## V_Ge near the Al2O3/Ge(001) interface, 0.6 Å into the Ge from interface 1, the upper (001) face of Ge against Al2O3, at a site bonded to 2 Ge + 2 O
TASK results
remark: one site in one model; the defect moves or rebonds away from this site; includes a wider rearrangement of the stack; its rebonding leaves an atom further out short of a bond; not converged with the cell's size; the same calculation in HSE06 missed its lab check
-2/-4 CTL with respect to the VBM of Ge: 0.53 eV

## V_Ge near the GeO2/Ge(001) interface, 0.1 Å into the amorphous GeO2 from interface 2, at a site bonded to 1 Ge + 3 O
r2SCAN results
remark: one site in one model; a metastable level in HSE06; the defect moves or rebonds away from this site; the same calculation in HSE06 missed its lab check
-1/-2 CTL with respect to the VBM of Ge: 0.24 eV

## a Ge vacancy near the interface of HfO2 on Ge(001), 0.5 Å into the Ge from interface 1, the upper (001) face of Ge against HfO2, at a site bonded to 2 Ge + 2 O
HSE06 results
remark: one site in one model; one charge is only metastable; includes a wider rearrangement of the stack; not converged with the cell's size; this method missed its lab check
-1/-2 CTL with respect to the VBM of Ge: 1.45 eV
trap level depth Ec − Et for the -1/-2 transition, relative to Ec of germanium: -0.78 eV
Et − Ev (-1/-2), a-HfO2: 3.33 eV
depth of the (-1/-2) defect level below the conduction band edge of amorphous HfO2: 2.22 eV
-1/-4 CTL with respect to the VBM of Ge: 1.11 eV
trap level depth Ec − Et for the -1/-4 transition, relative to Ec of germanium: -0.44 eV